G0W0 with spin-orbit coupling gives LiBi<sub>2</sub>VO<sub>6</sub> in Cc, #9 a calculated E<sub>g</sub> of 3.8 eV.

PBEsol+DMFT at 600 K with a fixed double counting gives V<sub>2</sub>Fe<sub>2</sub>C in P4/nmm, #129 (double counting: fixed, bands: pbesol, kelvin: 600) a spectral weight on magnetic ions normalised to the total at the poorer edge of the DMFT energy gap, assigned 0 if there is no gap or a broad band sets it of 0.00 %.